| crystal | symmetry | system | theory | remark | result |
|---|---|---|---|---|---|
| amorphous In-Ga-Zn-O (In:Ga:Zn = 1:3:2) | - | In atom (bonded to 6 O at 2.09 to 2.26 Å), defect-free, quenched sample 4 | r2SCAN with semicore states | such values missed their lab check, which had only other elements; a learned potential made the glass | C_Q (e²qQ/h) of ¹¹⁵In -143 MHz |
| organosilicate glass (SiCOH) with one methyl group to three Si (modelled as Si30C10O55H30) | - | reaction Si-O + H2O → Si-OH + H-O of one molecule with one Si-O bond, at one 1.6 Å bond picked as typical, with the attacked Si bonded to 4 O, and the leaving O to 2 Si at an angle of 145° to the bond, in the product | r2SCAN+rVV10 | the glass is a bond-switching model | Si(attacked)–O(leaving) distance 3.48 angstrom; interatomic distance from the attacked Si center to the O of the reacting molecule 1.61 angstrom; O(molecule)–H(transferred) distance 1.76 angstrom; leaving O–transferred H separation 0.97 angstrom |
| the gas-phase dissociative ionization e⁻ + TiH4 → TiH3 + H⁺ + 2 e⁻ | - | - | PBE0-D3(BJ)//ωB97X-D3(BJ) | not checked against measurements | 0 K thermochemical threshold energy 15.83 eV |
| a free-standing (112) film of 3 cation layers cut from tetragonal (P42/nmc) Hf0.5Zr0.5O2 | - | indexed on a 3.6 × 3.6 × 5.2 Å cell, Hf and Zr in alternate planes, bare, held to its symmetry | r2SCAN+rVV10 | the same calculation in HSE06 missed its lab check; keeps its phase only while its symmetry is held; the k-mesh can miss a band edge | IP (bulk VBM, average of both sides) 6.56 eV |
| anatase (O₂Ti) | - | fluorine replacing oxygen next to hydrogen at an interstitial site, charge +2, C1 but nearly Cs symmetry | PBEsol at r2SCAN's lattice | the defect's name may not fit its relaxed structure | hydrogen–oxygen bond distance in the defect center 0.991 angstrom; d(H···O) from the defect H to the closest acceptor it faces 2.112 angstrom; average F–Ti bond length over 2 bonds to the defect F 2.074 angstrom |
| Cu₂O(100) model of the Cu native oxide, with 5.6 bridging OH sites per nm² | - | reaction O-H* + Mo(C6H6)2 → O-Mo(C6H6)(C6H6·H)*, 1.43 nm² cell, gas at 10 Pa | transition-state theory on rev-vdW-DF2//r2SCAN+rVV10 | this method missed its lab check on sticking probabilities; a lower path may exist; a structure isn't fully relaxed; the product can fall back, so it assumes a further step that takes 1 s; with estimated vibrations | log10(r_net / s⁻¹) per site at 150 °C, competing reactions neglected -14.5; log10(r_net / s⁻¹) per site at 250 °C, competing reactions neglected -14.0; log10(r_net / s⁻¹) per site at 350 °C, competing reactions neglected -13.7; log10(r_net / s⁻¹) per site at 450 °C, competing reactions neglected -13.5 |
| otherwise H-covered Si(110) | - | reaction SiH2CH3* + H* → SiH2* + CH4(g) (elimination from an adsorbed fragment; the group's CH3 leaves with the other site's H) at two bonded surface atoms (Ge-SiH2CH3 and Ge-H), 1.25 nm² cell | r2SCAN+rVV10 | not checked against measurements | reaction energy (to the separated products, at the best site found) 1.30 eV |
| melt-quenched amorphous InGaZnO₄ (quench rate 270 K/ps) | - | In atom (bonded to 6 O; 3.81 Å from the defect) at an O vacancy holding two H (charge +2; as one H on metal and a hydroxyl; the missing O was bonded to 2 Ga and 1 Zn; nearest metals Ga at 1.8 Å, Zn at 1.9 Å, Ga at 2.4 Å, In at 2.8 Å and Zn at 3.6 Å) | r²SCAN | such values missed their lab check, which had only other elements; a learned potential made the glass; includes a lasting rearrangement of the glass | C_Q (e²qQ/h) of ¹¹⁵In -131 MHz; quadrupole asymmetry parameter η 0.79 |
| wurtzite ZnO with Ga on 4.17% of the cation sites and compensating vacancies on 2.08% of the cation sites | - | stress-free, one quasi-random Zn45Ga2O48 cell | LDA | not checked against measurements | static dielectric constant perpendicular to c at fixed strain 9.36; ε33^S (static) 10.70 |
| pristine TiN(100) | - | reaction RuCp2 → C10H9Ru* + H* (by C-H scission, with the H going to the surface's N; RuCp2 = bis(cyclopentadienyl)ruthenium) at a full inhibitor layer of ethanol (bound by EtOH → C2H5O* + ½ H2; 6.7 per nm²), less one molecule per cell,, 1.78 nm² cell, gas at 10 Pa | transition-state theory on optB88-vdW//r2SCAN+rVV10 | not checked against measurements; a lower path may exist; its electronic state is in doubt; with estimated vibrations | Arrhenius activation energy referenced to the adsorbed state at 250 °C 2.42 eV; log k (base 10, k in s⁻¹) for the surface reaction from the adsorbed state at 250 °C -10.6; log10(r_fwd / s⁻¹) per site at 250 °C, reverse reaction neglected -15.3 |
| amorphous In-Zn-O with In:Zn = 1:5 | - | Zn atom (bonded to 4 O; 2.85 Å from the defect) at interstitial H (charge -1; as H on metal; nearest metals Zn at 1.6 Å, Zn at 1.7 Å, Zn at 2.7 Å, Zn at 2.7 Å and Zn at 2.8 Å) | r²SCAN | not checked against measurements; a learned potential made the glass; usually not the lowest form at this charge; without the cell's charged background, about 0.2 eV higher per unit of positive charge; with the core hole its sign may differ | initial-state Zn 1s core-level shift (CLS) from the mean Zn binding energy in the defect-free film -0.15 eV; Zn 1s binding energy shift in the initial-state approximation, relative to the same atom without the defect -0.18 eV |
| tungstenite (S₂W) | P6₃/mmc, no. 194 | barium replacing tungsten, with the pure elements as reservoirs | rev-vdW-DF2 with HSE06 band edges | not converged with the cell's size; not checked against measurements | E_form (EF at midgap) 5.02 eV; favoured charge state with the Fermi energy at the middle of the band gap -1 e |